DFT results

At the DFT (r2SCAN) level, the (110) surface of La4Sc (space group I4/mmm) (10.2 Å film) shows a γ_surf of 0.81 J m-2. At the mBEEF level, the (0 1 0) facet of iridium palladium silicide IrPdSi2 (space group P21/m, No. 11) (8.8 Å film) shows a γ_surf of 2.03 J m-2. According to MACE-MPA-0 (machine-learned potential), the (0 1 0) facet of Mg-Ag-Ga compound Mg3Ag2Ga9 (space group C2/m, No. 12) (9.6 Å film) has a γ_surf of 0.61 J m-2. According to DFT (r2SCAN), the (001) surface of NiZnAs (space group P4/nmm) (11.0 Å film) has a γ_surf of 1.00 J m-2. At the PBEsol+D3 level, the (11-20) surface of corundum-type In2O3 (space group R-3c) (5.5 Å film) (remark: doubtful: it includes the strain energy of another functional's geometry) shows a γ_surf of 1.60 J m-2. At the DFT-PBEsol level, the (1 0 0) facet of Sr-Mg-In compound SrMg2In6 (space group Immm, No. 71) (6.7 Å film) (remark: doubtful: the cells may differ in a second way, such as a distortion that only some of them made, so their differences needn't come from the stated change) shows a γ_surf of 0.68 J m-2. At the DFT-PBEsol level, the (11-20) facet of scandium tin oxide ScSnO2 (space group R-3m, No. 166) (4.8 Å film) shows a γ_surf of 1.25 J m-2. According to TM, the (1 0 1) facet of Ga-Sn-Bi compound Ga2Sn2Bi (space group I4/mmm, No. 139) (11.2 Å film) (remark: doubtful: it includes the strain energy of another functional's geometry) has a γ_surf of 0.60 J m-2. Measurements on Ti (P63/mmc) find a mean surface energy of 1.7 J/m². According to MEAM (force field), the (10-11) surface of α-Ti (space group P63/mmc) (11.0 Å film) has a γ_surf of 2.36 J m-2. At the hybrid DFT (HSE06) level, the (11-20) facet of lanthanum aluminum silicide LaAlSi2 (space group P-3m1, No. 164) (6.2 Å film) (remark: doubtful: it includes the strain energy of another functional's geometry) shows a γ_surf of 0.97 J m-2. At the HISS level, the (1 1 0) facet of Lu-Zn compound LuZn2 (space group Imma, No. 74) (7.3 Å film) (remark: doubtful: it includes the strain energy of another functional's geometry) shows a γ_surf of 1.52 J m-2. At the DFT-PBEsol level, the (11-20) surface of Ba2AuP (space group R3m) (9.1 Å film) shows a γ_surf of 0.39 J m-2. According to DFT-PBEsol, the (1 1 0) facet of Ti-Rh-Ga compound TiRh5Ga4 (space group P4/mmm, No. 123) (6.2 Å film) has a γ_surf of 1.73 J m-2. According to vdW-DF2, a Ta2BP(11-20) slab (space group P63/mmc, No. 194) (8.3 Å film) (remark: doubtful: it includes the strain energy of another functional's geometry) has a γ_surf of 2.66 J m-2. At the DFT-PBEsol level, the (1 1 0) facet of Mg-Pd-Zn compound MgPd2Zn (space group P4/mmm, No. 123) (4.2 Å film) shows a γ_surf of 1.42 J m-2. According to MACE-MPA-0 (machine-learned potential), the (10-10) facet of Sc-Ir-Cu-Zn compound Sc4IrCu2Zn (space group R-3m, No. 166) (4.0 Å film) has a γ_surf of 1.34 J m-2. At the DFT (r2SCAN) level, a m-hafnium(IV) oxide(1 1 0) slab (7.2 Å film) shows a γ_surf of 1.54 J m-2. At the DFT-PBEsol level, the (10-10) facet of magnesium copper aluminum germanide Mg3CuAl3Ge2 (space group P-62m, No. 189) (5.8 Å film) shows a γ_surf of 1.03 J m-2. At the MEAM (force field) level, the (11-20) facet of Pt-Ni compound Pt3Ni (space group R-3m, No. 166) (6.8 Å film) shows a γ_surf of 2.06 J m-2. At the r2SCAN+D3(BJ) level, the (1 1 0) facet of Hf-Cu-Zn compound Hf4CuZn3 (space group P4/mmm, No. 123) (4.6 Å film) shows a γ_surf of 2.18 J m-2. At the DFT (r2SCAN) level, the (110) surface of Sr2SnS3 (space group C2/c) (10.8 Å film) (remark: doubtful: it includes the strain energy of another functional's geometry) shows a γ_surf of 0.61 J m-2. At the DFT-PBEsol level, an indium orthotantalate(1 0 0) slab (space group Cmmm, No. 65) (10.1 Å film) shows a γ_surf of 2.34 J m-2. According to r2SCAN+rVV10, the (010) surface of Y2ScIn3Se6 (space group C2/m) (18.0 Å film) (remark: doubtful: it includes the strain energy of another functional's geometry) has a γ_surf of 0.79 J m-2. At the hybrid DFT (HSE06) level, the (10-10) facet of La-Rh-Ag-In compound La3RhAg2In3 (space group P-62m, No. 189) (6.5 Å film) (remark: doubtful: it includes the strain energy of another functional's geometry) shows a γ_surf of 0.82 J m-2. At the DFT (LDA) level, the (11-20) surface of Cu2Al3 (space group P-3m1) (4.1 Å film) (remark: doubtful: it includes the strain energy of another functional's geometry) shows a γ_surf of 1.41 J m-2. According to DFT (LDA), the (1 0 0) facet of barium rhodium gallium arsenide BaRh2GaAs (space group I4mm, No. 107) (6.3 Å film) (remark: doubtful: it includes the strain energy of another functional's geometry) has a γ_surf of 1.43 J m-2. At the DFT-PBEsol level, a B19 TiAu(1 0 0) slab (space group Pmma, No. 51) (18.4 Å film) shows a γ_surf of 1.81 J m-2. At the DFT (r2SCAN) level, the (1 1 0) facet of barium gold germanide Ba3Au2Ge4 (space group C2/m, No. 12) (8.3 Å film) shows a γ_surf of 0.65 J m-2. According to r2SCAN+D3(BJ), the (0 1 0) facet of Mg-Rh-In compound Mg2Rh3In (space group Cmmm, No. 65) (13.2 Å film) has a γ_surf of 2.20 J m-2. At the hybrid DFT (HSE06) level, a Mo2GeSi3(1 1 0) slab (space group P4mm, No. 99) (9.1 Å film) (remark: doubtful: it includes the strain energy of another functional's geometry) shows a γ_surf of 2.33 J m-2. According to DFT (r2SCAN), the (10-11) facet of Th-Cd compound ThCd2 (space group P6/mmm, No. 191) (13.3 Å film) has a γ_surf of 0.97 J m-2. According to DFT (r2SCAN), a RhAsS(1 0 0) slab (space group Pmn21, No. 31) (9.1 Å film) has a γ_surf of 1.53 J m-2.